formula  space group  theory  remark  result
tetragonal IrO6Ti2  P4_2/mnm  r2SCANh  -  largest atomic magnetic moment 0.47 μ_B; net magnetization 0.00 T; energy gain of the FM state over the most stable alternative spin configuration -11 meV per magnetic atom
rhombohedral S14Se5Ta10  R3  r2SCAN+rVV10  the magnetic order is undecided  largest atomic magnetic moment 0.12 μ_B; net magnetization 0.00 T; magnitude of the spin polarization at the Fermi level 41 %; energy gain of the FM state over the most stable alternative spin configuration 0.0 meV per magnetic atom
tetragonal GaSbTi  P4/nmm  r2SCAN  the magnetic order is undecided  largest atomic magnetic moment 0.22 μ_B; net magnetization 0.00 T; magnitude of the spin polarization at the Fermi level 0.00 %; energy gain of the FM state over the most stable alternative spin configuration -1 meV per magnetic atom
orthorhombic dititanium oxide  Cmcm  r2SCAN  -  largest atomic magnetic moment 0.81 μ_B; net magnetization 0.00 T; magnitude of the spin polarization at the Fermi level 0.00 %; energy gain of the FM state over the most stable alternative spin configuration -41 meV per magnetic atom
monoclinic Al7Cr7GeO48Sb8Tl  C2  r2SCAN+U  the magnetic order is undecided  largest atomic magnetic moment 1.78 μ_B; net magnetization 0.22 T; energy gain of the FM state over the most stable alternative spin configuration 0.0 meV per magnetic atom
cubic Al16CaCo7O32  P-43m  r2SCAN+U  the magnetic order is undecided  largest atomic magnetic moment 2.50 μ_B; net magnetization 0.06 T; energy gain of the FM state over the most stable alternative spin configuration -9 meV per magnetic atom
orthorhombic Co6FeMn5  Cmmm  r2SCAN  -  largest atomic magnetic moment 3.07 μ_B; net magnetization 2.14 T; magnitude of the spin polarization at the Fermi level 83 %; energy gain of the FM state over the most stable alternative spin configuration 26 meV per magnetic atom
MnVO4  C2/c  r2SCAN+U  -  largest atomic magnetic moment 3.33 μ_B; net magnetization 0.00 T; energy gain of the FM state over the most stable alternative spin configuration -2 meV per magnetic atom
tetragonal Al5InMn4  P4/nmm  r2SCAN  -  largest atomic magnetic moment 3.14 μ_B; net magnetization 0.00 T; magnitude of the spin polarization at the Fermi level 0.00 %; energy gain of the FM state over the most stable alternative spin configuration -23 meV per magnetic atom
orthorhombic Mn2Rb2Se4Zn  Ibam  r2SCAN  -  largest atomic magnetic moment 4.15 μ_B; net magnetization 0.00 T; energy gain of the FM state over the most stable alternative spin configuration -203 meV per magnetic atom
Cu9O8(O2)  P-1  r2SCAN+U+rVV10  -  largest atomic magnetic moment 0.64 μ_B; net magnetization 0.00 T; energy gain of the FM state over the most stable alternative spin configuration -49 meV per magnetic atom
TlFe(CO3)(SeO3)  P1  r2SCAN+U+rVV10  -  largest atomic magnetic moment 4.01 μ_B; net magnetization 0.00 T; energy gain of the FM state over the most stable alternative spin configuration -15 meV per magnetic atom
monoclinic CuMg8Ni15O24  Cm  HSE06  the magnetic order is undecided  largest atomic magnetic moment 1.68 μ_B; net magnetization 0.03 T; energy gain of the FM state over the most stable alternative spin configuration -74 meV per magnetic atom
CuAmO2  R-3m  r2SCAN  -  largest atomic magnetic moment 5.45 μ_B; net magnetization 0.00 T; energy gain of the FM state over the most stable alternative spin configuration -4 meV per magnetic atom
tetragonal Fe2MgO14Sr6W  P4/n  r2SCAN  the magnetic order is undecided  largest atomic magnetic moment 3.20 μ_B; net magnetization 0.30 T; magnitude of the spin polarization at the Fermi level 63 %; energy gain of the FM state over the most stable alternative spin configuration 0.0 meV per magnetic atom
trigonal C4Hf2Sc3Ti  P-3m1  r2SCAN  the magnetic order is undecided  largest atomic magnetic moment 0.06 μ_B; net magnetization 0.02 T; magnitude of the spin polarization at the Fermi level 6 %
tetragonal Ge3Mn2O18Sr6Ti  P4mm  r2SCAN  -  largest atomic magnetic moment 2.42 μ_B; net magnetization 0.00 T; energy gain of the FM state over the most stable alternative spin configuration -69 meV per magnetic atom
rhombohedral Mg20Mn8O35Zn7  R-3  r2SCAN  the magnetic order is undecided  largest atomic magnetic moment 4.16 μ_B; net magnetization 0.00 T; energy gain of the FM state over the most stable alternative spin configuration -40 meV per magnetic atom
CrB-type GaLa  -  r2SCAN  -  largest atomic magnetic moment 0.03 μ_B; net magnetization 0.02 T; magnitude of the spin polarization at the Fermi level 42 %
orthorhombic Ba2CrS4  Pnma  r2SCAN  the magnetic order is undecided  largest atomic magnetic moment 1.76 μ_B; net magnetization 0.12 T; energy gain of the FM state over the most stable alternative spin configuration 0.0 meV per magnetic atom
monoclinic CeO6RuSr2  P2_1/c  r2SCAN  -  largest atomic magnetic moment 1.16 μ_B; net magnetization 0.00 T; energy gain of the FM state over the most stable alternative spin configuration -4 meV per magnetic atom
CoHPO3·H2O  Pmn21  r2SCAN+U+rVV10  -  largest atomic magnetic moment 2.62 μ_B; net magnetization 0.00 T; energy gain of the FM state over the most stable alternative spin configuration -4 meV per magnetic atom
cubic FeNi6Si  Fm-3m  r2SCAN  -  largest atomic magnetic moment 3.23 μ_B; net magnetization 0.83 T; magnitude of the spin polarization at the Fermi level 59 %; energy gain of the FM state over the most stable alternative spin configuration 28 meV per magnetic atom
Mg2Ru  P-62m  r2SCAN  -  largest atomic magnetic moment 0.96 μ_B; net magnetization 0.00 T; magnitude of the spin polarization at the Fermi level 0.00 %; energy gain of the FM state over the most stable alternative spin configuration -31.7 meV per magnetic atom